Computed values

BEEF-vdW gives zirconium niobium nitride (Zr₃Nb₂N₅) [C2/m] a density of electronic states g(E) within roughly 0.2 eV on either side of the Fermi level of 0.329 states/eV per atom.
HSE06 predicts that the (10-10) surface of UOs2 [P63/mmc] (4.7 Å film) has a density of electronic states g(E) within roughly 0.2 eV on either side of the Fermi level of 0.986 states/eV per atom.